DFT results

[DFT-LDA] Hf3CN2 [Immm] (remark: doubtful: it includes the strain energy of another functional's geometry): enthalpy of mixing ΔH_mix from the Fm-3m end members HfN and HfC = -52.53 meV atom⁻¹